When Cs2Sn2Cl3Br3 (Pmmm, No. 47) is calculated with DFT-PBE, the volume per atom is 38.1 A^3/atom.

When Ag2PdSn (Pm) (-1% uniaxial strain along [001]) is calculated with DFT-PBEsol, the volume per atom is 17.2 A^3/atom.

When Ag2CuAl (Cm, No. 8) (Cm ordered phase, 100% dissimilar pairs) is calculated with TPSS, the near-Fermi-level density of states (DOS, window half-width ≈ 0.4 eV) is 0.271 states/eV per atom.

When Ta4MoC5 (C2/m, No. 12) is calculated with PET-OMAD-S (machine-learned potential), the G_VRH is 157.3 GPa and the isotropic Young's modulus in the Voigt–Reuss–Hill (VRH) scheme is 401.9 GPa.